Q: What does harmonic transition-state theory on optB88-vdW//rev-vdW-DF2 give for CH3CH2I(a) → CH3CHI(a) + H(a) on the Mo(110) surface with a preadsorbed oxygen density of 10.7 atoms/nm² (cell cross-section 1.12 nm^2) (remark: the same calculation in rev-vdW-DF2 missed its lab check on clean surfaces' barriers; the layer rearranges into a higher form than its reference, and a lower one may exist; an adsorbed state may be short-lived; the layer rearranges into a lower form than its reference; the layer has a lower arrangement that the search missed; further bonds break past the saddle)?
A: The log10 of the site-normalized backward rate constant in s⁻¹ at unit coverages, 300 °C is 6.2.

Q: What does harmonic transition-state theory on rev-vdW-DF2 give for the reaction HI* → H* + I* on Rh(111) precovered with 1.9 (MeCp) per nm² (1.57 nm² cell) (remark: this method missed its lab check on clean surfaces' barriers; the saddle is mainly another motion than the bond's breaking)?
A: The log10 of the site-normalized backward rate constant in s⁻¹ at unit coverages, 300 °C is -4.5.